Simulation summary

| Formula | Case | Functional | Remark | Activation barrier (from the adsorbed state) [eV] | Transition-state energy (relative to the separated reactants) [eV] | Reverse barrier (from the adsorbed products) [eV] | Overall barrier (largest rise from any state to a later one, desorption included) [eV] |
|---|---|---|---|---|---|---|---|
| α-cristobalite SiO₂(101) with a single-silanol surface concentration of 4.9 × 10¹⁴ cm⁻² | reaction Ge-O-H* + TiCl4 → Ge-O-TiCl3* + HCl (next cycle's ligand exchange; following O-H* + GeCl4 → O-GeCl3* + HCl and then O-GeCl3* + H2O → O-GeCl2(OH)* + HCl and then O-GeCl2(OH)* + H2O → O-GeCl(OH)2* + HCl and then O-GeCl(OH)2* + H2O → O-Ge(OH)3* + HCl; the grafted Ge is bonded to one O of the surface), 1.63 nm² cell | rev-vdW-DF2//r2SCAN+rVV10 | r2SCAN+rVV10 missed its lab check on barriers | 0.69 | 0.03 | 0.72 | 0.69 |